DFT results

BaVS3 (Cc) by r²SCAN → bulk modulus 36 GPa